{"formula": "SiO2-on-Si3N4 structure", "case": "added Se atom (bonded to 2 Si at 2.09 to 2.24 Å with an angle of 96°; 4.2 Å into the amorphous Si3N4 from the interface) at an N dangling bond (backed by two Si) with Se in place of the N (charge 0; 4.2 Å into the amorphous Si3N4 from the interface) in a stack", "xc": "HSE06 ΔSCF", "remark": "atoms' shifts narrowly missed their lab check; one small model of the interface", "Se 3d binding-energy shift from gaseous H2Se, with the solid referenced to the VBM of amorphous Si3N4 and the gas to the vacuum level [eV]": -9.42}